Calculated properties

| Compound | Symmetry | Method | Magnetic polarization J (spin only) [T] |
|---|---|---|---|
| Fe3Co2Ni3 | Immm, #71 | r2SCAN+SOC | 1.88 |
| VCrMnAl | F-43m, #216 | r2SCAN+SOC | 0.67 |